Computed values

trigonal aluminum vanadium telluride Al2VTe4 (P-3m1, trigonal) by r2SCAN+rVV10 → mass per unit volume 4.88 g/cc, energy above the convex hull of competing phases 1 meV atom⁻¹, atomization energy per atom 3.76 eV/atom
triclinic barium aluminum nitride Ba3Al3N5 (P-1, triclinic) by r2SCAN → bulk modulus K 102 GPa